Crystal & Case & Theory & Remark & Result \\
\hline
amorphous Al$_{2}$O$_{3}$ on an amorphous InGaZnO$_{4}$ substrate & O vacancy with added S (charge +6; 0.9 Å into the amorphous InGaZnO4 from the interface; nearest its centre are S at 0.0 Å, O at 1.5 Å and O at 1.5 Å) in a stack & PBEsol on HSE06 geometries & atoms' shifts narrowly missed their lab check; one small model of the interface; includes a wider rearrangement of the stack; an unsure alignment; atoms move off their sites & initial-state O 1s binding-energy shift caused by the defect (one atom 3.5 Å from the defect's centre, the higher in value of 2 sorts there) 0.84 eV; initial-state In 3d binding-energy shift caused by the defect (one atom 3.5 Å from the defect's centre) 0.60 eV; initial-state O 1s binding-energy shift caused by the defect (one atom 3.6 Å from the defect's centre) 0.90 eV; initial-state Al 2p binding-energy shift caused by the defect (one atom 3.6 Å from the defect's centre) 1.12 eV \\
lanthanum solute at the Σ9 (221)[1$\bar{1}$0] coincidence-site-lattice symmetric tilt boundary in bcc molybdenum & area per solute atom of 0.89 nm² & RPBE & only its sign in r2SCAN was checked against measurements & Rice-Wang change in the work of separation per solute atom (negative if embrittling) (solute at its most stable site on either fracture surface) -2.01 eV \\
single H trapped at an O vacancy in amorphous In–Sn–O with an In:Sn cation ratio of 1:1 & E$_{F}$ = CBM, chemical-potential references ½O$_{2}$, ½H$_{2}$ & HSE06 hybrid DFT & a learned potential made the glass; not checked against measurements; some of its traps are shallow in r2SCAN, and may ionise in a larger cell; at some sites another trap is over 1 eV lower & standard deviation over sites of the formation energy (charge -1) 0.82 eV \\
originally bare NbN(100) in which 1.3 N per nm² were replaced by 3 Cl apiece & reaction N(surface) + 3/2 Cl2(g) → 3 Cl(surface) + 1/2 N2(g), lateral cell area of 0.78 nm² & RPBE//r2SCAN+rVV10 & not checked against measurements & mean reaction energy (from zero up to this coverage) -4.74 eV \\
Ta segregated to the coincidence interface between Ru(0001) and N-terminated wurtzite AlN(000$\bar{1}$) & areal solute density 1/0.76 nm⁻², commensurate 4:3 surface cells, θ = 30°, ε(AlN) = 0.5%, 0.5% & GGA-PBEsol & not checked against measurements; an idealized interface, with no sites tried inside the AlN & segregation energy from a substitutional site in bulk Ru (negative if bound) (most stable site) -1.55 eV \\
gas-phase dissociative ionization e⁻ + Zr(GeH3)(NMe2)3 → Zr(NMe2)3⁺ + GeH3 + 2 e⁻ & - & r2SCAN-D4//ωB97X-D3(BJ) & not checked against measurements & thermochemical threshold energy at 0 K 7.94 eV \\
single layer of MoS$_{2}$, modified by S→F substitution at 1.4 per nm² & recoil ejection of F from the surface, 1.40 nm² slab at 0 K, F launched at 5.063 eV along the outward normal from 0.27 Å below the top atom, 3 bonds to substrate Mo, single run & r2SCAN molecular dynamics & the fragment may still share charge with the slab where its flight was stopped & greatest force pulling the F back 2.56 eV/Å; rise of the F at the greatest force 0.63 Å; angle of its flight from the normal (as the F comes clear) 13 degrees; kinetic energy of its lateral motion (as the F comes clear) 0.06 eV; kinetic energy of the slab (as the F comes clear) 0.33 eV; largest displacement in the slab (as the F comes clear) 0.44 Å \\
Ruddlesden-Popper Sr$_{4}$Ti$_{3}$O$_{10}$ with 4 Sr replaced by Pb per 2 formula units & most stable ordering found, fully relaxed to zero stress, space group P1, a ≤ b in the undistorted Ruddlesden-Popper cell & r2SCAN+rVV10 & not checked against measurements; its symmetry isn't settled & lattice constant a 3.892 Å; lattice constant b 3.988 Å; lattice constant c 28.190 Å; volume per formula unit 218.07 Å³; mean bond angle at the anions that join octahedra 173.2 degrees; largest deviation of a cell angle from 90° 4.5 degrees \\